Computed values

Q: What does HSE06 ΔSCF on r²SCAN+rVV10 geometries give for a Si atom (in Cl3Si2; bonded to Si, and to 3 O of the surface) of the adsorbed product of the step O-H* + (O)2Si(SiCl3)Cl* → (O)3Si(SiCl3)* + HCl (earlier: Si2Cl6 binds at O-H and loses Cl as HCl, then the grafted group loses Cl as HCl to another O-H; SiCl3 = trichlorosilyl) on SiO2 (amorphous, 4.1 surface OH per nm²) (θ = 0.69 nm⁻²) (remark: not checked against measurements; one small patch, and a learned potential made the glass; the surface is metastable, as it has a lower form; the product may have lower forms)?
A: The chemical shift ΔEb of the silicon 2p3/2 binding energy relative to silicon bonded to 3 chlorine atoms and to silicon in Si2Cl6 vapour is -0.43 eV.

Task: estimate the r²SCAN ΔSCF on r²SCAN+rVV10 geometries result for a Si atom (in SiH3; bonded to 3 H, and to 2 O of the surface) of reacted SiH3Cl (split into SiH3 (on Hf and O) and Cl (on Hf)) on hydroxylated monoclinic HfO2(-111), with 2.3 terminal OH and 2.3 bridging OH per nm² (coverage 0.76 per nm²) (remark: not checked against measurements; other products may be lower).
Answer: Si 2p3/2 XPS chemical shift vs. the Si atom bonded to 3 H and Cl in the free SiH3Cl molecule -1.41 eV, initial-state part of the Si 2p3/2 shift (relative to Si bonded to 3 H and Cl in gaseous SiH3Cl) 0.12 eV and final-state (screening) part of the Si 2p3/2 shift (relative to Si bonded to 3 H and Cl in gaseous SiH3Cl) -1.53 eV

Q: What does HSE06 ΔSCF on r²SCAN+rVV10 geometries give for a Si atom (in Cl2HSi; bonded to H and 2 Cl, and to O of the surface) of reacted SiHCl3 (split into Cl2H2OSi (with OH from the slab, with no bond to the surface) and Cl (on Si)) on (2×1)-reconstructed Si(100) surface with one Si–OH and one Si–H per dimer, all Si–OH on the same side of the row (θ = 0.85 nm⁻²) (remark: not checked against measurements; other products may be lower)?
A: The Si 2p3/2 core-level shift relative to Si bonded to H and 3 Cl in gas-phase SiHCl3 is -2.16 eV.

Task: estimate the PBEsol ΔSCF on r²SCAN+rVV10 geometries result for a Si atom (bonded to 3 C and Cl) of intact adsorbed SiMe3Cl on bare (0001)-oriented ruthenium surface (θ = 0.99 nm⁻²) (remark: not checked against measurements; at best metastable, as a reacted form is lower).
Answer: Si 2p3/2 core-electron binding energy shift (ΔCEBE) from Si attached to 3 C and one Cl in an isolated Si(CH3)3Cl molecule after adding the work function of the surface without adsorbate -0.61 eV